Calculations on ordered In₀.₅Al₀.₅Sb (#160) ((0001)-plane biaxial strain: +1.5%) with PBEsol yield an average volume per atom of 32.4 Å^3/atom. Calculations on Mg4CdZnO6 (P-3m1) with PET-OMat-S (machine-learned potential) yield a lowest q = 0 optical phonon frequency ν_opt (minus sign if imaginary) of 71.75 1/cm, an average lattice thermal conductivity at room temperature of 6.884 W/mK, a κL perpendicular to c at room temperature of 7.463 W/mK, a lattice thermal conductivity in the c direction at room temperature of 5.727 W/mK and an average lattice thermal conductivity of the isotopically pure crystal at room temperature of 7.045 W/mK. Calculations on cubic aluminum nitride (#216) (+2.4% shear, axes [001] and [110]) with AM05 yield a lowest q = 0 optical phonon frequency ν_opt (minus sign if imaginary) of 643.1 1/cm. Calculations on IrMn₂B₂ (#65) with PET-OMat-S (machine-learned potential) yield an incompressibility of 203 GPa. Calculations on In₂Sn₂STe₄ (#164) with r2SCAN+rVV10 yield a calculated bandgap energy of 0.00 eV. Calculations on CdRb₂F₂I₂ (#139) with rev-vdW-DF2 yield a calculated bandgap energy of 2.38 eV. With r2SCAN, we obtain for Ni2AgSn (Cmcm) a density of 9.875 g/cm³, an average nearest-neighbour interatomic distance of 2.584 angstrom, an a-axis length of 6.207 angstrom, a cell parameter along the b axis of 8.683 angstrom, a unit-cell parameter c of 4.293 angstrom and a mean Ag-site bond distance (CN = 14) of 2.840 angstrom. With HSE06, we obtain for W2TiSe4Te2 (P3m1) a calculated bandgap energy of 0.00 eV. With r2SCAN, we obtain for HfCa₂OS₃ (#71) a lowest q = 0 optical phonon frequency ν_opt (minus sign if imaginary) of -129.2 1/cm. Calculations on ordered Cd₀.₈Zn₀.₂Se₀.₄Te₀.₆ (#160) with Stillinger-Weber (force field) yield an isotropic shear modulus μ (Hill approximation) of 24.20 GPa, a Young's modulus (Voigt–Reuss–Hill average) of 62.40 GPa, a C11 of 83.08 GPa, a C12 of 33.04 GPa, a C13 of 30.75 GPa and a C33 of 88.62 GPa. With r2SCAN, we obtain for Mg₃Sr₂AsP₇ (#8) a me* of 0.43 mₑ. With vdW-DF2, we obtain for CdAgI₃ (#12) a formation energy of -0.70 eV/atom. Calculations on ordered Ta₀.₅Nb₀.₅V₅ (#12) with HSE06 yield a formation energy of 0.04 eV/atom. With PBEsol, we obtain for HgNa₂Se₂ (#139) ((001)-plane biaxial strain: -1.6%) a ⟨ε∞⟩ of 4.728 and a static refractive index n(0) averaged over directions of 2.175. Calculations on PtLi₂Sb (#216) with PET-OMAD-S (machine-learned potential) (remark: without LO-TO splitting) yield a top zone-centre optical mode of 369 1/cm. With r2SCAN+D3(BJ), we obtain for InAlPAs (P-4m2) an average volume per atom of 23.8 Å^3/atom. Calculations on LiClF2 (P63/mmc) with LDA (remark: without LO-TO splitting) yield a top zone-centre optical mode of 648 1/cm. With EAM (force field), we obtain for MoTa₄ (#166) (+0.75% uniaxial strain parallel to [112̄0]) an average volume per atom of 17.5 Å^3/atom. Calculations on NiTaB (#63) with r2SCAN yield an e-ph coupling constant of 0.253 and an electron MFP at room temperature of 9.537 nm. Calculations on Al₄N₂PAs (#156) (with the lattice vectors of Ga₄N₂PAs) with PBEsol yield a lowest q = 0 optical phonon frequency ν_opt (minus sign if imaginary) of 64.40 1/cm. With PBEsol, we obtain for HfRhPtIn (I-4m2) (remark: doubtful) an in-plane Drude plasma frequency of 1.831 eV and a basal-plane resistivity scaling figure of merit (ρ0λ) of 62.92 10⁻¹⁶ Ω m². With r2SCAN, we obtain for Zn₂CdS₃ (#186) (remark: doubtful) a lattice thermal conductivity in the c direction at room temperature of 8.556 W/mK. Calculations on NbV3Ni4 (I4mm) with PET-OMat-S (machine-learned potential) yield an incompressibility of 188 GPa. Calculations on Hf₂Al₂O₇ (#12) with HSE06 yield a calculated lowest direct bandgap of 5.388 eV.